1. Cu3VZr2 in P4/mmm: GGA-PBEsol bulk modulus 142 GPa
2. Cu2PtTa in Pmmn: EAM (force field) bulk modulus 192 GPa
3. hexagonal close-packed argon: r2SCAN+D3(BJ) bulk modulus 3 GPa [measured: Ar (solid, Fm-3m): bulk modulus = 2.7 GPa (temperature above 0 K)]
4. W2B3 in Cmcm: MACE-MPA-0 (machine-learned potential) bulk modulus 350 GPa